We ran DFT-PBEsol on a V_La^{0} center in LaPtCu4 (space group F-43m, cubic) (simulation box of 24 atoms) and found that its DOS within ~0.4 eV of EF is 0.407 states/eV per atom. When a neutral Sn-on-Pt antisite (site 1 of 2) in TiSnPt2Se8 (space group P3m1) (36-atom cell) is calculated with DFT-r2SCAN, the DOS within ~0.4 eV of EF is 0.180 states/eV per atom. We ran DFT-r2SCAN on a Cl_F center (next to 1 Co) in BiCo2F9 (space group P321, trigonal) (on 1 of 27 sublattice sites) (remark: not the ground state; doubtful: the cells may differ in a second way, such as a distortion that only some of them made, so their differences needn't come from the stated change) and found that its DOS within ~0.4 eV of EF is 0.067 states/eV per atom and its spin polarization near the Fermi level is -76.46 %. We ran DFT-PBEsol on Sr5PtAg2 (space group P-1, triclinic) and found that its DOS within ~0.4 eV of EF is 0.578 states/eV per atom. We ran DFT-HSE06 on a neutral Ag vacancy (site 7 of 7) in Ag14GaGe (space group Amm2) (32-atom cell) and found that its DOS within ~0.4 eV of EF is 0.259 states/eV per atom. When a V_Te^{0} center (site 1 of 3) in Sn4BiTe5 (space group R-3m, rhombohedral) (simulation box of 30 atoms) is calculated with DFT-HSE06, the DOS within ~0.4 eV of EF is 0.221 states/eV per atom. We ran DFT (LDA) on tetragonal Mo5Si3 and found that its DOS within ~0.4 eV of EF is 0.652 states/eV per atom. When a Mo_Y center in tetragonal YC2 (on 1 of 16 sublattice sites) is calculated with WC, the DOS within ~0.4 eV of EF is 0.259 states/eV per atom. When In substituting for Mg in Mg2VO4 (space group Fd-3m) (1 in 8) is calculated with DFT-PBEsol, the DOS within ~0.4 eV of EF is 0.357 states/eV per atom, the spin polarization near the Fermi level is 99.82 %, the net magnetic moment of the simulation cell (spin only) is 5 Bohr magnetons and the maximum local spin moment is 1.043 Bohr magnetons. We ran DFT-r2SCAN on an In_Sn^{0} center in Ba5In2Sn (space group Fmmm, orthorhombic) (simulation box of 32 atoms) and found that its DOS within ~0.4 eV of EF is 0.987 states/eV per atom. When a Li_Mg center (site 1 of 2) in Mg2ZrFeRh4 (space group P4/mmm, tetragonal) (on 1 of 8 sublattice sites) is calculated with DFT-r2SCAN, the DOS within ~0.4 eV of EF is 0.325 states/eV per atom, the spin polarization near the Fermi level is -1.17 %, the net magnetic moment of the simulation cell (spin only) is 17.05 Bohr magnetons and the maximum local spin moment is 3.482 Bohr magnetons. When a Mo_V center (13-fold site) in V2P (space group Pnma, orthorhombic) (on 1 of 16 sublattice sites) is calculated with r2SCAN+SOC, the DOS within ~0.4 eV of EF is 0.766 states/eV per atom. When Hf4PtSe6Te4 (space group P3m1, trigonal) is calculated with rVV10, the DOS within ~0.4 eV of EF is 0.236 states/eV per atom. When UMoB4 (space group Cmmm) is calculated with PBEsol+SOC, the DOS within ~0.4 eV of EF is 0.820 states/eV per atom and the maximum absolute m_orb over all atomic sites is 0.201 Bohr magnetons. When NiPdGe2 (space group Pmn21) is calculated with DFT-r2SCAN, the DOS within ~0.4 eV of EF is 0.299 states/eV per atom and the excess enthalpy over a mechanical mixture of Pnma NiGe and Pnma PdGe is 45.46 meV per atom. We ran DFT-PBEsol on a V_Mg^{0} center in Mg3Y3IrCuZn (space group P3, trigonal) (simulation box of 27 atoms) and found that its DOS within ~0.4 eV of EF is 0.776 states/eV per atom. When an Au_Rh^{0} center in Sc3RhAu2 (space group P4/mmm, tetragonal) (simulation box of 24 atoms) is calculated with SCAN+rVV10, the DOS within ~0.4 eV of EF is 0.574 states/eV per atom. When a Mn_Ni center (next to 12 Ni) in Ni7Sn (space group Fm-3m, cubic) (on 1 of 28 sublattice sites) is calculated with DFT-r2SCAN, the DOS within ~0.4 eV of EF is 0.925 states/eV per atom, the spin polarization near the Fermi level is -58.56 % and the maximum local spin moment is 3.820 Bohr magnetons. We ran BEEF-vdW on a Pd_Ru center (8-fold site) in WRu5Si4 (space group P4/mmm, tetragonal) (x_Pd = 10%) and found that its DOS within ~0.4 eV of EF is 0.378 states/eV per atom. We ran DFT-HSE06 on an Al_Ru^{0} center (next to 6 Al, 6 Ru and 2 Ta) in TaRu5Al4 (space group P-1, triclinic) (simulation box of 30 atoms) and found that its DOS within ~0.4 eV of EF is 0.254 states/eV per atom. We ran DFT-PBEsol on Rh8Al7Sb (space group Cmmm, orthorhombic) (middle pair) and found that its DOS within ~0.4 eV of EF is 0.348 states/eV per atom and its pair association energy (negative favors association) is -0.595 eV. We ran DFT-r2SCAN on a V_Ca^{0} center (next to 3 Au, 1 Ca and 12 Pd) in Ca3Pd8Au (space group Cm, monoclinic) (simulation box of 36 atoms) and found that its DOS within ~0.4 eV of EF is 0.545 states/eV per atom. When TaVCuPtPd12 (space group Immm, orthorhombic) is calculated with r2SCAN+SOC, the DOS within ~0.4 eV of EF is 0.797 states/eV per atom. When NbMo3Se4Te4 (space group P3m1, trigonal) is calculated with HISS, the DOS within ~0.4 eV of EF is 0.244 states/eV per atom. When V12Zn3HgN2 (space group I4mm, tetragonal) is calculated with DFT-r2SCAN, the DOS within ~0.4 eV of EF is 0.784 states/eV per atom and the excess enthalpy over a mechanical mixture of P4/mmm V6Zn2N and P4/mmm V6Hg2N is -4.566 meV per atom. When LiNi2Si (space group Fm-3m) is calculated with DFT-r2SCAN, the DOS within ~0.4 eV of EF is 0.538 states/eV per atom. When W3Mo3Pt2 (space group P-4m2, tetragonal) is calculated with MS1, the DOS within ~0.4 eV of EF is 0.771 states/eV per atom. When Sc2ZrN3 (space group P-3m1) is calculated with BEEF-vdW, the DOS within ~0.4 eV of EF is 0.185 states/eV per atom. We ran r2SCAN+SOC on a Zr_W center (next to 9 Al and 3 Cu) in W2AgCuAl8 (space group P312, trigonal) (on 1 of 6 sublattice sites) and found that its DOS within ~0.4 eV of EF is 0.479 states/eV per atom. When an As_S center (site 6 of 6) in NbSnS3Se (space group P3m1, trigonal) (on 1 of 18 sublattice sites) is calculated with vdW-DF-cx, the DOS within ~0.4 eV of EF is 0.351 states/eV per atom. We ran HISS on MgRuCoGe (space group F-43m, cubic) and found that its DOS within ~0.4 eV of EF is 0.241 states/eV per atom. When WTa2Ru5 (space group Fmm2, orthorhombic) is calculated with SG4, the DOS within ~0.4 eV of EF is 0.890 states/eV per atom.